Relaxed structures from a DFT study of N on Si's site at the Si core of the 90° Shockley partial in SiC (F-43m)

They can include metastable forms and reference structures, such as a clean host or a free molecule. Learned potentials proposed many of the starting structures, and made any amorphous part.

The defect in the dipole's cell (C288NSi287, charge -1), relaxed in r2SCAN:
576
Lattice="15.0888 -15.1411 0.0158 16.9147 15.1411 -0.0209 0 0 12.3218" pbc="T T T"
C 17.399 -10.398 0.012
Si 13.841 -9.779 0.009
Si 19.152 -9.747 0.015
C 8.443 -7.877 0.012
C 13.825 -7.883 0.008
C 19.14 -7.872 0.012
Si 15.611 -7.258 0.01
Si 20.908 -7.256 0.011
C 15.646 -5.366 0.011
C 20.928 -5.382 0.013
Si 22.701 -4.788 0.028
Si 17.433 -4.74 0.009
C 22.753 -2.901 0.027
C 27.848 -2.914 0.006
C 12.19 -2.82 0.002
C 17.537 -2.849 0.007
Si 14.027 -2.198 0.007
C 14.284 -0.313 0.007
Si 6.043 0.396 0.04
C 16.276 2.211 0.003
C 27.27 2.159 0.001
C 5.876 2.28 0.038
C 11.079 2.351 0.008
Si 18.077 2.843 -0.002
Si 12.827 2.9 0.01
C 18.154 4.735 0.002
C 23.549 4.685 0.026
C 12.871 4.768 0.013
Si 25.352 5.336 0.001
Si 9.348 5.392 0
Si 14.632 5.381 0.008
Si 19.951 5.36 0.004
C 9.344 7.246 0.006
C 14.641 7.259 0.008
C 19.969 7.259 0
Si 11.107 7.854 0.025
Si 16.406 7.894 0
Si 21.759 7.899 0.001
C 16.371 9.781 -0.007
C 21.735 9.801 -0.011
Si 12.831 10.357 0.006
Si 18.138 10.421 -0.014
Si 10.906 0.505 0.147
Si 23.544 2.759 0.064
C 11.084 9.717 0.051
Si 24.523 -2.323 0.171
C 25.055 -0.499 0.605
Si 8.808 0.514 1.17
C 26.59 -0.492 1.311
C 9.411 -2.727 1.447
C 13.057 -12.934 1.54
Si 14.822 -12.298 1.544
C 14.742 -10.407 1.548
Si 11.134 -9.801 1.549
C 11.131 -7.884 1.545
C 21.778 -7.878 1.549
Si 12.932 -7.253 1.549
C 12.966 -5.351 1.55
C 7.549 -5.287 1.535
Si 9.366 -4.653 1.504
C 20.148 -2.871 1.545
C 3.83 -2.808 1.544
Si 16.693 -2.209 1.546
Si 5.615 -2.134 1.548
Si 11.332 -2.149 1.53
C 22.169 -0.382 1.492
C 16.93 -0.321 1.533
Si 3.492 0.346 1.545
Si 18.756 0.309 1.503
Si 30.185 0.313 1.496
C 3.263 2.233 1.534
C 18.958 2.199 1.532
C 8.455 2.327 1.48
Si 26.271 2.73 1.548
Si 15.425 2.85 1.547
Si 20.793 2.806 1.535
Si 4.981 2.918 1.545
Si 10.203 2.949 1.537
C 15.497 4.738 1.547
C 20.846 4.712 1.542
C 26.245 4.669 1.535
C 10.224 4.799 1.549
Si 6.698 5.406 1.524
Si 17.276 5.371 1.543
C 17.293 7.262 1.541
C 22.668 7.258 1.545
Si 13.751 7.876 1.55
Si 19.074 7.897 1.538
C 13.718 9.753 1.549
C 19.044 9.792 1.531
Si 15.469 10.4 1.534
Si 20.826 10.44 1.529
C 15.377 12.285 1.517
Si 17.121 12.935 1.512
C 16.906 14.825 1.49
C 20.03 -10.356 1.55
Si 16.511 -9.775 1.553
C 16.494 -7.887 1.552
Si 18.265 -7.256 1.555
Si 23.548 -7.292 1.559
Si 7.545 -7.221 1.552
C 18.294 -5.373 1.552
C 23.544 -5.444 1.565
Si 20.067 -4.756 1.553
Si 25.293 -4.837 1.629
Si 14.772 -4.731 1.552
C 14.876 -2.837 1.554
Si 21.923 -2.274 1.557
Si 26.967 -2.327 1.553
C 5.332 -0.255 1.601
C 11.753 -0.297 1.596
Si 13.494 0.328 1.566
C 13.65 2.22 1.55
Si 22.654 5.334 1.565
Si 11.992 5.383 1.552
C 11.992 7.246 1.562
C 25.264 -2.993 1.716
C 24.383 2.109 1.655
Si 23.918 0.233 1.869
C 9.089 -0.274 2.891
Si 8.597 -2.102 3.019
C 29.279 -0.335 2.996
Si 21.337 0.268 3.022
Si 27.404 0.266 2.956
Si 7.578 2.948 3.027
Si 14.469 12.918 3.05
C 15.716 -12.927 3.084
Si 17.468 -12.291 3.096
C 12.053 -10.421 3.086
C 17.397 -10.404 3.094
Si 13.839 -9.784 3.089
Si 19.152 -9.763 3.102
C 8.442 -7.881 3.09
C 13.825 -7.887 3.089
C 19.134 -7.89 3.097
Si 15.611 -7.261 3.093
Si 20.896 -7.276 3.092
Si 10.236 -7.227 3.081
C 15.646 -5.369 3.092
C 20.904 -5.418 3.093
C 10.256 -5.301 3.068
Si 22.67 -4.847 3.098
Si 12.078 -4.702 3.089
Si 17.433 -4.743 3.094
Si 6.653 -4.629 3.085
C 22.676 -3.02 3.093
C 17.534 -2.853 3.089
C 27.85 -2.902 3.099
C 12.162 -2.804 3.101
C 6.648 -2.669 3.074
Si 2.871 -2.194 3.079
Si 14.018 -2.192 3.097
Si 19.323 -2.227 3.084
C 2.616 -0.306 3.058
C 14.288 -0.308 3.121
C 19.542 -0.337 3.062
Si 0.824 0.321 3.055
Si 10.856 0.346 3.099
Si 16.096 0.321 3.094
C 11.017 2.238 3.07
C 16.284 2.21 3.085
C 21.656 2.156 3.098
C 27.245 2.165 3.061
C 5.825 2.359 3.08
Si 18.084 2.84 3.078
Si 29.037 2.82 3.056
Si 12.788 2.854 3.085
C 12.848 4.736 3.091
C 18.159 4.735 3.081
C 23.546 4.684 3.126
C 7.582 4.805 3.055
Si 25.353 5.332 3.082
Si 9.343 5.399 3.084
Si 14.619 5.363 3.087
Si 19.957 5.361 3.082
C 14.631 7.245 3.088
C 9.34 7.254 3.09
C 19.978 7.266 3.078
Si 11.109 7.848 3.107
Si 16.398 7.884 3.081
Si 21.772 7.912 3.081
C 11.092 9.701 3.132
C 16.361 9.771 3.075
C 21.763 9.832 3.07
Si 12.829 10.359 3.095
Si 18.128 10.41 3.07
C 18.027 12.297 3.056
Si 6.013 0.507 3.188
Si 23.532 2.76 3.184
Si 24.356 -2.348 3.269
C 23.842 -0.514 3.733
Si 8.096 0.51 4.25
C 22.302 -0.504 4.407
C 26.734 -0.38 4.542
C 13.039 -12.938 4.618
Si 14.814 -12.304 4.626
C 14.738 -10.412 4.631
C 20.033 -10.375 4.648
Si 11.151 -9.779 4.628
Si 16.512 -9.784 4.638
C 11.14 -7.87 4.622
C 16.492 -7.894 4.636
C 21.779 -7.884 4.631
Si 18.265 -7.274 4.643
Si 23.547 -7.287 4.645
Si 7.543 -7.227 4.631
Si 12.936 -7.248 4.627
C 12.97 -5.351 4.626
C 18.29 -5.388 4.638
C 7.549 -5.304 4.623
Si 20.061 -4.774 4.633
Si 9.36 -4.659 4.62
Si 14.773 -4.731 4.631
C 20.134 -2.898 4.628
C 3.807 -2.83 4.615
C 14.881 -2.842 4.632
C 9.4 -2.735 4.617
Si 21.905 -2.332 4.616
Si 26.961 -2.272 4.63
Si 16.693 -2.209 4.629
Si 5.575 -2.135 4.615
C 5.162 -0.279 4.604
C 16.93 -0.322 4.63
Si 3.416 0.322 4.626
Si 18.735 0.312 4.609
Si 30.15 0.308 4.558
C 3.255 2.222 4.619
C 13.632 2.22 4.63
C 18.945 2.203 4.621
C 8.44 2.32 4.556
Si 15.418 2.845 4.624
Si 20.773 2.82 4.623
Si 26.341 2.809 4.634
Si 4.983 2.894 4.639
Si 10.19 2.898 4.607
C 15.492 4.733 4.626
C 20.839 4.719 4.627
C 26.28 4.713 4.618
C 10.216 4.766 4.618
Si 22.647 5.344 4.647
Si 6.699 5.394 4.607
Si 11.982 5.369 4.633
Si 17.273 5.365 4.622
C 11.987 7.235 4.643
C 17.289 7.254 4.62
C 22.664 7.259 4.626
Si 13.748 7.867 4.63
Si 19.07 7.889 4.618
C 13.716 9.741 4.628
C 19.037 9.78 4.609
Si 15.463 10.396 4.614
Si 20.816 10.428 4.611
C 15.367 12.284 4.596
Si 17.11 12.932 4.594
C 16.871 14.823 4.56
C 23.545 -5.43 4.65
Si 25.301 -4.827 4.687
C 25.278 -2.975 4.741
Si 11.284 -2.153 4.656
C 11.56 -0.268 4.708
Si 13.419 0.338 4.659
C 24.557 2.143 4.74
Si 24.989 0.259 4.952
C 7.812 -0.289 5.945
C 6.524 -2.811 6.147
Si 8.305 -2.134 6.088
C 19.629 -0.341 6.108
C 29.358 -0.34 6.118
Si 0.8 0.314 6.141
Si 21.509 0.258 6.051
Si 27.568 0.263 6.077
C 5.884 2.223 6.14
C 21.688 2.157 6.139
Si 7.579 2.922 6.106
C 7.579 4.783 6.138
Si 18.127 10.41 6.15
C 18.026 12.294 6.136
Si 14.472 12.907 6.138
C 15.711 -12.931 6.166
Si 17.474 -12.307 6.182
C 12.055 -10.414 6.169
C 17.402 -10.414 6.18
Si 13.84 -9.78 6.171
Si 19.167 -9.798 6.202
C 8.442 -7.879 6.173
C 13.824 -7.884 6.17
C 19.147 -7.905 6.188
Si 15.61 -7.259 6.174
Si 20.908 -7.27 6.175
Si 10.239 -7.235 6.164
C 15.645 -5.367 6.173
C 20.928 -5.392 6.176
C 10.268 -5.322 6.152
Si 22.699 -4.793 6.189
Si 6.599 -4.686 6.162
Si 12.085 -4.712 6.166
Si 17.432 -4.742 6.173
C 17.537 -2.85 6.169
C 22.752 -2.905 6.189
C 27.845 -2.918 6.166
C 12.186 -2.82 6.169
Si 2.878 -2.188 6.17
Si 14.023 -2.199 6.172
Si 19.334 -2.226 6.159
C 2.569 -0.312 6.151
C 14.272 -0.315 6.179
Si 6.007 0.313 6.154
Si 16.078 0.32 6.162
C 16.272 2.208 6.166
C 27.268 2.158 6.163
C 11.063 2.341 6.164
Si 18.075 2.841 6.16
Si 23.544 2.758 6.225
Si 29.046 2.829 6.151
Si 12.815 2.893 6.169
C 18.151 4.731 6.164
C 23.548 4.684 6.188
C 12.864 4.761 6.173
Si 25.352 5.335 6.162
Si 9.341 5.382 6.157
Si 14.626 5.375 6.168
Si 19.949 5.356 6.166
C 9.34 7.238 6.165
C 14.635 7.253 6.169
C 19.966 7.251 6.161
Si 11.103 7.849 6.186
Si 16.4 7.887 6.161
Si 21.755 7.893 6.164
C 11.081 9.713 6.211
C 16.361 9.772 6.154
C 21.729 9.788 6.152
Si 12.828 10.354 6.167
Si 24.523 -2.325 6.332
Si 10.87 0.497 6.317
C 25.055 -0.501 6.766
Si 8.744 0.51 7.343
C 26.59 -0.494 7.474
C 9.401 -2.714 7.618
C 5.197 -0.337 7.574
C 8.443 2.333 7.634
C 13.054 -12.936 7.703
Si 14.821 -12.301 7.706
C 20.062 -10.471 7.747
C 14.74 -10.409 7.71
Si 11.132 -9.801 7.711
Si 16.512 -9.781 7.714
C 11.13 -7.884 7.707
C 16.493 -7.891 7.712
C 21.776 -7.903 7.711
Si 12.93 -7.253 7.71
Si 18.266 -7.268 7.717
Si 23.544 -7.304 7.719
Si 7.544 -7.222 7.715
C 23.541 -5.453 7.726
C 12.965 -5.352 7.712
C 18.294 -5.38 7.713
C 7.549 -5.295 7.699
Si 20.067 -4.762 7.714
Si 14.77 -4.732 7.713
Si 9.36 -4.647 7.67
C 20.149 -2.875 7.706
C 3.806 -2.839 7.715
C 14.875 -2.839 7.715
Si 21.923 -2.276 7.718
Si 26.966 -2.33 7.714
Si 11.318 -2.151 7.696
Si 16.692 -2.208 7.707
Si 5.576 -2.087 7.692
C 22.169 -0.384 7.652
C 16.928 -0.321 7.694
Si 3.502 0.289 7.68
Si 13.465 0.326 7.736
Si 18.755 0.309 7.664
Si 30.176 0.31 7.664
C 3.27 2.192 7.698
C 13.637 2.217 7.711
C 18.957 2.198 7.693
Si 5.039 2.722 7.741
Si 26.27 2.729 7.71
Si 15.416 2.846 7.708
Si 20.793 2.805 7.696
Si 10.191 2.946 7.692
C 15.492 4.733 7.708
C 20.845 4.71 7.704
C 26.244 4.668 7.697
C 10.219 4.796 7.709
Si 22.654 5.333 7.726
Si 6.697 5.371 7.685
Si 11.987 5.379 7.713
Si 17.272 5.366 7.704
C 11.989 7.243 7.723
C 17.288 7.255 7.702
C 22.667 7.255 7.707
Si 13.748 7.872 7.711
Si 19.069 7.891 7.698
C 13.714 9.749 7.71
C 19.035 9.778 7.691
Si 15.464 10.396 7.695
Si 20.815 10.432 7.693
C 15.37 12.28 7.68
Si 17.113 12.931 7.675
C 16.883 14.82 7.666
Si 25.291 -4.842 7.789
C 11.709 -0.297 7.777
C 24.383 2.108 7.817
C 25.262 -2.997 7.877
Si 23.919 0.232 8.03
C 8.957 -0.229 9.094
Si 27.404 0.265 9.121
C 15.722 -12.929 9.244
Si 17.479 -12.297 9.241
C 12.052 -10.421 9.248
Si 13.838 -9.784 9.248
C 13.824 -7.888 9.249
Si 20.897 -7.286 9.25
Si 10.235 -7.225 9.243
C 10.255 -5.297 9.231
Si 6.65 -4.619 9.239
C 17.534 -2.853 9.247
C 6.65 -2.669 9.214
Si 2.875 -2.189 9.234
Si 19.323 -2.228 9.243
Si 8.554 -2.085 9.181
C 2.624 -0.309 9.224
C 19.543 -0.338 9.221
C 29.278 -0.336 9.166
Si 0.836 0.319 9.214
Si 21.338 0.268 9.182
C 11.003 2.243 9.232
C 16.281 2.21 9.244
C 27.244 2.164 9.223
Si 18.083 2.84 9.238
Si 29.036 2.819 9.217
Si 7.606 2.945 9.202
Si 12.78 2.853 9.246
C 18.158 4.735 9.241
C 7.578 4.793 9.224
Si 25.352 5.333 9.245
Si 9.345 5.393 9.248
Si 14.617 5.362 9.248
Si 19.956 5.362 9.243
C 14.63 7.244 9.249
C 19.978 7.266 9.239
Si 16.398 7.885 9.241
Si 21.773 7.914 9.243
C 16.362 9.771 9.236
C 21.765 9.832 9.231
Si 18.129 10.413 9.227
C 18.027 12.298 9.218
Si 14.468 12.917 9.212
C 17.4 -10.41 9.251
Si 19.162 -9.793 9.254
C 8.442 -7.88 9.253
C 19.138 -7.909 9.252
Si 15.61 -7.261 9.25
C 15.646 -5.369 9.251
C 20.904 -5.424 9.253
Si 22.669 -4.851 9.258
Si 12.077 -4.702 9.251
Si 17.432 -4.742 9.25
C 22.675 -3.023 9.254
C 27.849 -2.903 9.262
C 12.16 -2.805 9.262
Si 14.015 -2.193 9.258
C 14.282 -0.309 9.279
Si 16.093 0.321 9.252
Si 10.789 0.359 9.274
C 21.656 2.156 9.258
Si 23.532 2.76 9.345
C 12.845 4.735 9.252
C 23.546 4.684 9.288
C 9.338 7.248 9.253
Si 11.107 7.845 9.269
C 11.091 9.698 9.294
Si 12.828 10.358 9.256
Si 24.356 -2.35 9.43
C 5.927 2.135 9.397
C 23.843 -0.515 9.893
N 6.294 0.74 9.929
Si 7.974 0.576 10.457
C 22.302 -0.504 10.567
Si 5.618 -2.072 10.71
C 26.732 -0.38 10.706
C 5.319 -0.133 10.721
Si 30.161 0.31 10.723
Si 3.495 0.368 10.723
C 8.459 2.335 10.741
C 16.895 14.827 10.73
C 13.042 -12.938 10.778
Si 14.817 -12.303 10.781
C 14.738 -10.411 10.789
C 20.04 -10.372 10.808
Si 11.151 -9.779 10.788
Si 16.51 -9.781 10.789
C 11.14 -7.871 10.782
C 16.491 -7.892 10.791
C 21.781 -7.881 10.793
Si 18.263 -7.266 10.79
Si 23.548 -7.285 10.808
Si 7.543 -7.222 10.793
Si 12.936 -7.248 10.787
C 12.972 -5.352 10.786
C 18.289 -5.383 10.791
C 23.545 -5.429 10.812
C 7.548 -5.294 10.783
Si 20.061 -4.772 10.79
Si 25.302 -4.826 10.848
Si 9.358 -4.65 10.78
Si 14.774 -4.732 10.79
C 20.135 -2.897 10.787
C 3.841 -2.785 10.771
C 14.883 -2.842 10.79
C 9.393 -2.719 10.773
Si 21.905 -2.331 10.775
Si 26.961 -2.272 10.792
Si 11.281 -2.151 10.814
Si 16.695 -2.208 10.788
C 16.933 -0.321 10.787
Si 13.417 0.34 10.812
Si 18.737 0.313 10.767
C 3.268 2.247 10.775
C 13.632 2.222 10.789
C 18.946 2.204 10.781
Si 15.419 2.846 10.783
Si 20.773 2.821 10.783
Si 26.341 2.809 10.795
Si 5.002 2.901 10.831
Si 10.201 2.907 10.778
C 15.494 4.736 10.787
C 20.839 4.721 10.788
C 26.28 4.714 10.78
C 10.221 4.773 10.785
Si 22.648 5.346 10.808
Si 6.702 5.399 10.772
Si 11.986 5.373 10.796
Si 17.276 5.369 10.782
C 11.99 7.239 10.805
C 17.295 7.262 10.781
C 22.665 7.263 10.788
Si 13.75 7.87 10.791
Si 19.077 7.9 10.778
C 13.719 9.744 10.789
C 19.05 9.798 10.768
Si 15.467 10.4 10.774
Si 20.835 10.453 10.766
C 15.373 12.289 10.759
Si 17.118 12.936 10.752
C 25.278 -2.974 10.902
C 11.55 -0.265 10.858
C 24.557 2.143 10.901
Si 24.988 0.26 11.113
C 7.811 -0.267 12.139
Si 21.51 0.259 12.212
Si 27.57 0.265 12.238
C 15.718 -12.926 12.323
Si 17.468 -12.286 12.329
C 12.056 -10.413 12.329
Si 10.241 -7.234 12.323
C 10.271 -5.322 12.308
Si 6.601 -4.671 12.316
Si 12.088 -4.712 12.324
C 6.524 -2.776 12.296
Si 2.9 -2.18 12.313
Si 19.335 -2.224 12.319
Si 8.316 -2.121 12.252
C 2.684 -0.293 12.295
C 19.63 -0.34 12.268
C 29.363 -0.338 12.277
Si 0.846 0.323 12.294
Si 16.085 0.321 12.318
C 21.688 2.158 12.3
Si 29.049 2.831 12.31
Si 7.59 2.949 12.285
C 7.583 4.802 12.307
C 18.046 12.311 12.295
Si 14.475 12.91 12.299
